Simulation summary

1. Hg3BeS4 (space group I-42m), ε_biax = -0.5% in the (001) plane: HSE06 calculated bandgap energy 1.4 eV
2. MnRb2I4 (space group I4/mmm), ε_biax = -1.5% in the (001) plane: HSE06 calculated bandgap energy 3.6 eV
3. ZrHf3Si2 (space group Fmm2): PBEsol calculated bandgap energy 0.0 eV
4. Hf3TiB4 (space group Pmm2): HSEsol+SOC calculated bandgap energy 0.0 eV
5. Rh4SrMg (space group F-43m): HSE12+SOC calculated bandgap energy 0.0 eV
6. Ti2S3Te (space group Pmn2_1): OFR2 calculated bandgap energy 0.0 eV
7. Hf2SrBaO6 (space group Imm2): r2SCAN calculated bandgap energy 4.5 eV
8. ZnAsS3 (space group C2/m), fixed ZnPS3 cell: HSE06+D3(BJ) calculated bandgap energy 2.6 eV